formula & system & theory & remark & result \\
\hline
a free-standing (101) film of 5 cation layers cut from tetragonal (P42/nmc) ZrO2 & indexed on a 3.6 × 3.6 × 5.2 Å cell, with 1 × (O replaced by 2 Cl) on each face per 45 Å² cell & one-shot HSE06 on r²SCAN+rVV10 orbitals and geometries & this method missed its lab check; the k-mesh can miss a band edge & ionisation energy from the bulk band edge (mean of both faces) 9.41 eV \\
freestanding (100)-oriented monoclinic Hf$_{0.5}$Zr$_{0.5}$O$_{2}$ (P21/c) thin film with a thickness of 6 cation layers & Hf/Zr alternating plane by plane, after adsorption of 1 HF per side per 27 Å² cell & r²SCAN+rVV10 & not checked against measurements; sensitive to the arrangement of H; the k-mesh can miss a band edge & ionisation potential averaged over the two faces 8.32 eV; electron affinity E$_{vac}$ − E$_{C}$ (avg. of both sides) 3.92 eV; calculated energy gap (counting any surface states) 4.40 eV \\
a free-standing (010) film of 6 cation layers cut from monoclinic (P21/c) HfO2 & with 1 × (O replaced by 2 F) on each face per 26 Å² cell & HSE06 on r²SCAN+rVV10 geometries & not checked against measurements; the k-mesh can miss a band edge & ionisation potential averaged over the two faces 9.16 eV; electron affinity E$_{vac}$ − E$_{C}$ (avg. of both sides) 3.28 eV; calculated energy gap (counting any surface states) 5.88 eV \\